{"compound": "PtOsCaSi2", "space_group": "I-4m2", "method": "SevenNet-l3i5 (machine-learned potential)", "lowest optical phonon at the zone centre (negative if imaginary) [cm⁻¹]": 107.8}
{"compound": "PbSe", "space_group": "Pm-3m", "system": "at 2 GPa", "method": "LDA", "mean Fermi velocity [10⁵ m/s]": 5.980}
{"compound": "hexagonal tungsten(VI) oxide", "space_group": "P6/mmm", "system": "+3.38% shear strain between [1-100] and [0001]", "measured": "unstrained WO3 (P21/c): electron mass = 0.9 m_e (298 K, approximate value)", "method": "PBEsol", "electron effective mass [m_e]": 0.24}
{"compound": "calcium selenite (CaSeO3)", "space_group": "P2_1/c", "system": "-0.75% biaxial strain in the (010) plane", "method": "HSE06", "theoretical smallest direct gap [eV]": 6.071}
{"compound": "UFe2Si2", "space_group": "I4/mmm", "system": "+0.75% biaxial strain in the (001) plane", "method": "SevenNet-l3i5 (machine-learned potential)", "volume [Å³/atom]": 14.6}
{"compound": "TlAuI4", "space_group": "C2/m", "method": "rev-vdW-DF2", "formation energy [eV/atom]": -0.53}
{"compound": "TlRb2As", "space_group": "Amm2", "system": "on the lattice of Cs2TlAs", "method": "WC", "theoretical smallest direct gap [eV]": 0.322}
{"compound": "Fr2AsOF5", "space_group": "I4mm", "system": "-0.8% uniaxial strain along [110]", "method": "LDA", "electron effective mass [m_e]": 0.64}